Simulation summary

## IrCa₃O₆ in Fm3̄m
r²SCAN results
remark: doubtful: the run may have ended in a false, metastable or unconverged electronic or spin state
density of states within about 0.2 eV of the Fermi energy: 0.691 states/eV per atom
highest spin moment of any atom: 0.001 μ_B

## Al₄RhCo₂ in R3̄m
N12 results
density of states within about 0.2 eV of the Fermi energy: 0.603 states/eV per atom

## Pt₂PdCo₅ in R3m
r²SCAN results
density of states within about 0.2 eV of the Fermi energy: 0.838 states/eV per atom
degree of spin polarisation around EF: -54.53 %
highest spin moment of any atom: 2.087 μ_B

## AlNiMnNb in F4̄3m
PBEsol results
density of states within about 0.2 eV of the Fermi energy: 0.826 states/eV per atom
mean Fermi velocity ⟨vF⟩: 2.754 10⁵ m/s
polycrystalline shear modulus in the Voigt-Reuss-Hill approximation: 64.32 GPa
E_VRH: 174.7 GPa
C11: 247.4 GPa
C12: 184.2 GPa

## Ni3B2 in Immm
r²SCAN+rVV10 results
density of states within about 0.2 eV of the Fermi energy: 0.367 states/eV per atom

## Bi₂Pt in C2/m
rev-vdW-DF2 results
density of states within about 0.2 eV of the Fermi energy: 0.384 states/eV per atom

## Ti2Cu3Ru in Cmmm
BLYP results
density of states within about 0.2 eV of the Fermi energy: 0.906 states/eV per atom

## CuBeSe2 in I-42d
EV93 results
density of states within about 0.2 eV of the Fermi energy: 0.701 states/eV per atom

## Ag7Pb3 in C2/m
r²SCAN+SOC results
density of states within about 0.2 eV of the Fermi energy: 0.306 states/eV per atom

## Zn₃Ni₂W in P4/mmm
HSE06 results
density of states within about 0.2 eV of the Fermi energy: 0.340 states/eV per atom

## FeCo3Au3 in Cm, +3% uniaxial strain along [100], other dimensions held
r²SCAN results
density of states within about 0.2 eV of the Fermi energy: 0.597 states/eV per atom
degree of spin polarisation around EF: -57.99 %
highest spin moment of any atom: 3.188 μ_B
E(ε) − E(0): 7.171 meV/atom
tension-positive uniaxial stress: 5.059 GPa

## AlCr₄ in I4/m
r²SCAN results
density of states within about 0.2 eV of the Fermi energy: 0.605 states/eV per atom
polycrystalline shear modulus in the Voigt-Reuss-Hill approximation: 132.8 GPa
E_VRH: 335.2 GPa
C11: 410.2 GPa
C12: 141.8 GPa
C13: 145.6 GPa